crystal  symmetry  system  method  DOS within ~0.2 eV of E_F [states/eV per atom]
InMg2N  R-3m, no. 166  (11-20)-oriented surface, film thickness 6.4 Å  r²SCAN+D3(BJ)-ATM  0.200